DFT results

| Formula | Space group | Method | Average Bader volume of Hf [Å3] | Average Bader volume of Ga [Å3] | Average Bader volume of C [Å3] | Average Bader volume of Bi [Å3] |
|---|---|---|---|---|---|---|
| Hf4GaC2Bi | P-6m2 | r²SCAN | 13.9 | 24.4 | 14.4 | 28.4 |